First-principles data

Within PBEsol, Ni3 Pd2 Pt1 in #166 is found to have a ρ_calc of 12.69 g cm⁻³, an avg. NN distance rNN of 2.559 Å, a cell length a of 5.259 Å, a unit-cell edge length c of 19.15 Å and a mean bond length between the Pd site and its 12 nearest neighbours of 2.644 Å.

Within r2SCAN+rVV10+SOC, In6 Sr1 Zn4 in #187 (remark: doubtful) is found to have a N(E) within ~0.4 eV of EF of 0.364 states/eV per atom.

Ga2 Sb2 Se3 Te3 in #10 (+5.4% shear strain between [010] and [100]) was studied in r2SCAN+rVV10, where its N(E) within ~0.2 eV of EF equals 0.326 states/eV per atom.

Within LAK, Zr3Co2Cu3 in P-62m (-2.25% uniaxial strain along [0001]) is found to have a computed bandgap energy of 0.00 eV.

Within r2SCAN+rVV10, C12H4N2Se2 in #2 (remark: doubtful) is found to have a harmonic mean of the directional hole effective masses of 2.835 mₑ.

NbMoCu3Al3 in Pmm2 was studied in r2SCAN, where its cell length a equals 3.795 Å, its b equals 3.908 Å, its unit-cell edge length c equals 7.668 Å, its ρ_calc equals 6.722 g cm⁻³, its avg. NN distance rNN equals 2.623 Å and its shortest Al nearest-neighbour distance equals 2.552 Å.

Within r2SCAN, Au2 La1 Li1 Zn2 in #12 is found to have a volume per atom of 19.8 Å³/atom.

As1 C2 Cr4 Ge1 in #187 was studied in AM05, where its N(E) within ~0.2 eV of EF equals 1.014 states/eV per atom, its near-EF spin polarization equals 39.16 % and its largest atomic spin magnetic moment equals 1.322 μ_B.

Cl2 F1 O1 P1 in #14 was studied in HSE06+D3(BJ), where its computed bandgap energy equals 7.00 eV.

W4Mo3 in R-3m (-2.4% biaxial strain in the (0001) plane) was studied in EAM (force field), where its volume per atom equals 15.5 Å³/atom.

Within N12, BaSrPdAg3Ga4 in I212121 (+4.5% uniaxial strain along [001]) is found to have a N(E) within ~0.4 eV of EF of 0.548 states/eV per atom.

Within LDA, Pd4Te3SeBr8 in Cm (remark: doubtful: it includes the strain energy of another functional's geometry) is found to have an E_form of -0.61 eV per atom.